Simulation summary

H-covered Ge(001)-2×1, with one B atom as the first atom's partner in its dimer, reaction H* + H* → H2(g) (recombinative desorption) at neighbouring atoms of two dimers in one row (Ge-H and Ge-H), no H on B, 2.56 nm² cell by transition-state theory on RPBE//r2SCAN+rVV10 (remark: r2SCAN+rVV10 missed its lab check on barriers) -> log10 of the rate constant of crossing the barrier in s⁻¹ (300 °C) 2.0, log10 of the rate constant of crossing the barrier in s⁻¹ (400 °C) 3.7, log10 of the rate constant of crossing the barrier in s⁻¹ (500 °C) 4.9
reorganized amorphous Si3N4 surface with NH2 and NH terminations after displacement of 1.7 NH2 nm⁻² by Cl, surface unit cell of 1.16 nm² by rev-vdW-DF2//r2SCAN+rVV10 (remark: one patch of a glass that a learned potential made) -> shift of the vacuum level from the unmodified surface (against the potential deep in the slab) 0.53 eV
substrate-free Hf0.5Zr0.5O2 film 6 cation layers thick, cut parallel to the (001) plane of the tetragonal P42/nmc crystal, orientation given for a 3.6 Å × 3.6 Å × 5.2 Å cell, alternating hafnium and zirconium planes, biaxial strain ε = -1.5%, bare surfaces by one-shot HSE06 on r2SCAN+rVV10 orbitals and geometries (remark: not checked against measurements) -> surface energy (mean of both faces, relative to the equally strained crystal) 1.3 J/m², energy relative to the bulk monoclinic (P21/c) phase without strain 478.8 meV per cation, energy of the equally strained crystal that it was cut from relative to the bulk monoclinic (P21/c) phase without strain 151.0 meV per cation
amorphous SiO2 with 4.1×10¹⁴ OH/cm², reaction [C2H5O]* + MoF6 → F* + [C2H5O]MoF5 at a full inhibitor layer of ethanol (bound by EtOH + OH* → C2H5O* + H2O; 3.4 per nm²), 1.45 nm² surface unit cell, gas-phase pressure of 10 Pa by transition-state theory on r2SCAN+rVV10 (remark: not checked against measurements; one patch of a glass that a learned potential made; the slab has a lower form; with estimated vibrations) -> log10 of the net rate per site in s⁻¹, ignoring competing reactions (250 °C) -4.7, log10 of the net rate per site in s⁻¹, ignoring competing reactions (400 °C) -3.7, log10 of the net rate per site in s⁻¹, ignoring competing reactions (550 °C) -3.0
H-transfer step from adsorbed CH3CCH to the Mo(110) surface, CH3CCH* → CH3CC* + H* by harmonic transition-state theory on r2SCAN+rVV10//rev-vdW-DF2 (remark: the same calculation in rev-vdW-DF2 missed its lab check on barriers) -> log10 of the forward rate constant in s⁻¹ (200 °C) 2.9, log10 of the forward rate constant in s⁻¹ (300 °C) 4.8, log10 of the forward rate constant in s⁻¹ (400 °C) 6.1, log10 of the backward rate constant in s⁻¹ (300 °C, per site at unit coverages) 3.0, log10 of the reaction probability per collision from the gas (300 °C) 0.0
sapphire (alumina), pair made of O-site N and O-site N (NO–NO), charge -1, spin 1/2, about C1 symmetry, nucleus: Al with 2 N at 1.84 to 1.99 Å and 4 O at 1.87 to 2.09 Å, 1.99 Å from the atom with the most spin by HSE06 hybrid DFT (remark: the isotropic part lacks core polarization) -> principal ²⁷Al hyperfine value (smallest in size) -26.2 MHz, principal ²⁷Al hyperfine value (middle in size) -33.2 MHz, principal ²⁷Al hyperfine value (largest in size) -33.6 MHz
NH2/NH3-terminated GaN(0001) (3:1, one ligand on every top Ga) after NH2-to-F exchange at 2.9 sites/nm², removal of one surface atom as GaF3(g), surface unit cell of 1.05 nm² by HSE06//r2SCAN+rVV10 (remark: not checked against measurements; an upper bound; the polar slab has an unscreened field) -> removal energy (at the easiest site found, with any ligands taken from the surface) 7.98 eV
the reaction RuO(OH)* + H* → RuO* + H2O* on Al-terminated RuAl(100) by rev-vdW-DF2 (remark: this method puts whole depositions too far uphill) -> reaction energy (each species adsorbed separately) 1.01 eV
substitutional W_Hf defect at the (010) 180° domain wall of Pca2_1 HfO2, same tetragonal distortion in both domains, no polar-layer offset, q = +2, defect at nonpolar parent coordinates (0, 0, 0), 53 Å² of DW per defect, DW motion without O leaving its cation tetrahedron by HSE06 on r2SCAN+rVV10 geometries (remark: not checked against measurements) -> barrier for the same area of wall without the defect 0.254 eV
OH-terminated m-HfO2(-111) (terminal OH: 2.3 nm⁻², bridging OH: 2.3 nm⁻²), surface Hf atom (bonded to 7 O; 1.6 Å below the adsorbate-free surface's top heavy atom) beside intact adsorbed CO, surface coverage 0.76 nm⁻² by r2SCAN+rVV10 -> shortest bond length Hf-O 2.10 Å, longest bond length Hf-O 2.29 Å
FeSi-type PdAl by r2SCAN + SOC (remark: not checked against measurements) -> electron-phonon coupling constant λ 0.208, transport electron-phonon coupling constant λ_tr 0.211, logarithmic average phonon energy ω_log 20.9 meV
Si–Pb pair (neutral atoms, isolated), different orbitals for different spins, lowest state found by scalar-relativistic PBE0 (remark: unlike r2SCAN's) -> net number of unpaired spins (0.35 Å apart) 0.00, net number of unpaired spins (0.4 Å apart) 0.00, net number of unpaired spins (0.6 Å apart) 0.00
bare Cu(111) surface, reaction Co(CO)3(NO) → Co(CO)2(NO)* + CO*, 0.88 nm² surface unit cell, gas-phase pressure of 10 Pa by transition-state theory on r2SCAN+rVV10 (remark: this method missed its lab check on sticking probabilities; the product can fall back, so it assumes a further step that takes 1 s) -> log10 of the net rate per site in s⁻¹, ignoring competing reactions (150 °C) 4.3, log10 of the net rate per site in s⁻¹, ignoring competing reactions (250 °C) 2.9, log10 of the net rate per site in s⁻¹, ignoring competing reactions (350 °C) 0.4, log10 of the net rate per site in s⁻¹, ignoring competing reactions (450 °C) -1.4
Pb atom dissolved interstitially in amorphous Si3N4, q = +2 e, Fermi level in mid-gap, arithmetic mean over the global-minimum sites of the cells by r2SCAN+rVV10 on r2SCAN geometries (remark: not checked against measurements; a learned potential made the glass; the guest binds to a flaw of the glass in some cells) -> solution energy (against bulk Pb) 2.36 eV, solution energy (against a free Pb atom) -0.74 eV
w-aluminum nitride, Al-site Sc (ScAl), net charge 0 e by r2SCAN meta-GGA -> Bader charge of Al (one atom 4.9 Å from the defect's centre) 2.40 e
vitreous Al2SiO5, reaction Si-O + NH3 → Si-NH2 + H-O of one molecule with one Si-O bond, Si–O scission at a site chosen as representative, 1.61 Å bond, target Si bound to 4 O, leaving-group O shared by 1 Si and 1 Al with a bridging angle of 150° by r2SCAN+rVV10 (remark: a learned potential made the glass; other bonds change too; the highest of 2 saddles; the attacked bond doesn't fully break; a higher saddle may lie on the way) -> zero-point correction to the transition-state energy (relative to the free gas and the empty glass) 0.14 eV
gas-phase silylation Ti(N(CH3)2)2Cl2 + SiH4 → Ti(N(CH3)2)(SiH3)Cl2 + HN(CH3)2 by transition-state theory with Eckart tunneling on PBE0-D3(BJ)//ωB97X-D3(BJ) (remark: not checked against measurements) -> log10 of the rate constant in cm³ molecule⁻¹ s⁻¹ (100 °C, high-pressure limit) -31.1, log10 of the rate constant in cm³ molecule⁻¹ s⁻¹ (200 °C, high-pressure limit) -27.4, log10 of the rate constant in cm³ molecule⁻¹ s⁻¹ (300 °C, high-pressure limit) -25.0, log10 of the rate constant in cm³ molecule⁻¹ s⁻¹ (400 °C, high-pressure limit) -23.2
dissociation of adsorbed CH3NC(CH3)NCH2 into adsorbed CH3NC(CH3)NCH and H on the Al/Ni-terminated NiAl(110) surface by rev-vdW-DF2 -> C-H distance in the transition state (breaking bond) 1.77 Å, magnitude of the transition state's imaginary frequency (rigid slab) 695 cm-1, net Bader charge on the adsorbate in the transition state -1.65 e, zero-point correction to the forward barrier -0.16 eV
aqueous oxidation of the Si-Si bond of SiH2(OH)-SiH2BH3⁻ (a cluster model of boron-doped silicon) by H2O2, explicit solvation by 3 extra waters, 1 molar etchant, oxidation in more than one elementary step by r2SCAN-D4/SMD//B3LYP-D4 (remark: this method missed its lab check; the change with temperature is unreliable) -> log10 of the Eyring rate per bond in s⁻¹ (80 °C, 1 mol/L of etchant) -2.0
bulk InAs (F-43m) in which 3.12% of the indium sites are occupied by thallium (impurity density 5.6×10²⁰ cm⁻³), neutral dopant repeated periodically, cell clamped at the dopant-free r2SCAN+rVV10 lattice, SO coupling ignored by LAK on r2SCAN geometries (remark: not checked against measurements) -> band velocity relative to the undoped band's (corrected for the array's band folding, conduction band, at the level that one electron per dopant would reach) 0.98, spectral weight kept by the unfolded band (conduction band, at the level that one electron per dopant would reach) 89 %, share of the band on Tl (conduction band, at the level that one electron per dopant would reach) 6.4 %, share of the band on the replaced atom before doping (conduction band, at the level that one electron per dopant would reach) 1.9 %
amorphous InGaZnO_x (In/Ga/Zn molar ratio 3/1/1), Zn atom (neighbours O at 1.87, 1.94, 1.96 and 2.37 Å; nearest metal Zn at 2.79 Å; 2.82 Å from the defect) at interstitial H (charge +1; as a hydroxyl; nearest metals Zn at 2.4 Å, Zn at 2.4 Å, In at 2.6 Å, Zn at 2.8 Å and Zn at 2.9 Å) by r2SCAN meta-GGA (remark: such values missed their lab check; a learned potential made the glass) -> quadrupole coupling C_Q of ⁶⁷Zn 42.2 MHz, field-gradient asymmetry η 0.37
V–I pair (neutral atoms, isolated), zero of energy at infinitely separated atoms, lowest electronic state obtained by scalar-relativistic LDA (remark: not checked against measurements) -> interaction energy (2.2 Å apart) -3.235 eV
2Si+1Al-backed N dangling-bond trap near Si3N4 on polar-face Al0.25Ga0.75N, 1.2 Å into the amorphous Si3N4 from interface 1, the metal face, (0001), of Al0.25Ga0.75N against Si3N4, total charge 0, reaction: N-H + H′2 → N-H′ + HH′ by r2SCAN meta-GGA (remark: one path at one site in one model; an end point may not be fully relaxed; not checked against measurements) -> energy of the initial state relative to the neutral passivated site alone and H2 in the gas 1.23 eV
interstitial oxygen in amorphous indium gallium oxide (In:Ga = 3:1), site where the 0 charge state forms a peroxide anion, each O coordinated to two In, at 2.09 and 2.23 Å for one O and 2.20 and 2.22 Å for the other by HISS (remark: a learned potential made the glass; not checked against measurements, and a related check on crystals missed; one site in one model) -> transition level below conduction band (0/-2) 0.94 eV, transition level above valence band (0/-2) 2.20 eV
gas-phase dissociation CH2OMe⁺ → HCHO⁺ + CH3, parent molecule: methoxymethyl radical by ωB97M-V//ωB97X-D3(BJ) (remark: not checked against measurements) -> dissociation energy at 0 K 4.19 eV
amorphous Y2O3, one H2O molecule, at one cell's lowest site, centred 2.41 Å from the nearest atom of the undisturbed glass, closest contact H to O 1.55 Å by PBE0-D3(BJ) on r2SCAN+rVV10 geometries (remark: not checked against measurements; a learned potential made the glass; for the intact gas, which may also react with the glass) -> solution energy (from the free gas, negative if bound) -1.04 eV
gaseous As(CF3), name: (trifluoromethyl)arsenic by ωB97X-D3(BJ) -> As-C distance 2.004 Å
reaction [La(HO2)(H2O)7]²⁺ + HO2⁻ ⇌ [La(HO2)2(H2O)5]⁺ + 2 H2O in aqueous solution, ligand, in any protonation state: peroxide by PBE0-D3(BJ)/SMD//B3LYP-D4 with 12 explicit outer waters (remark: the same calculation in ωB97M-V/SMD missed its lab check; the method's mean absolute error on like measurements is 2.2 log units) -> log10 of the binding constant at 25 °C 2.9
amorphous InGaZnO_x (In/Ga/Zn molar ratio 1/4/1), 48 Ga atoms, quenched sample no. 2, free of defects by r2SCAN meta-GGA (remark: not checked against measurements; a learned potential made the glass) -> standard deviation over atoms of the initial-state Ga 1s shift 0.27 eV, lowest initial-state Ga 1s binding-energy shift (relative to their mean) -0.65 eV, highest initial-state Ga 1s binding-energy shift (relative to their mean) 0.55 eV
amorphous In-Ga-Zn oxide (In:Ga:Zn = 10:1:1), In atom (bonded to 6 O; 3.84 Å from the defect) at interstitial H (charge +1; as a hydroxyl; nearest metals In at 2.6 Å, In at 2.7 Å, In at 2.7 Å, Ga at 2.9 Å and In at 3.0 Å) by LAK on r2SCAN geometries (remark: such values missed their lab check, which had only other elements; a learned potential made the glass) -> quadrupole coupling C_Q of ¹¹⁵In 126 MHz
TiSi (titanium monosilicide) (Pnma, no. 62), free-standing 0.5 nm thick (001) film, 8 atomic layers thick, both Si/Ti surface layers 1.13 Å above the subsurface Si/Ti layer as cut by RPBE on rescaled r2SCAN geometries (remark: not checked against measurements) -> excess energy over the bulk crystal (0 K) 0.630 eV/atom, excess energy per nominal surface area (0 K) 1.67 J/m²
amorphous InGaZnO_x (In/Ga/Zn molar ratio 1/3/2), O atom (bonded to 1 In, 1 Ga and 2 Zn; 2.72 Å from the defect) at interstitial H (charge +1; as a hydroxyl; nearest metals Zn at 2.4 Å, In at 2.4 Å, Zn at 2.5 Å, Zn at 2.7 Å and Zn at 2.7 Å) by HSE06 on r2SCAN geometries (remark: such values missed their lab check; a learned potential made the glass; the sign means little, as η is near 1) -> quadrupole coupling C_Q of ¹⁷O -2.93 MHz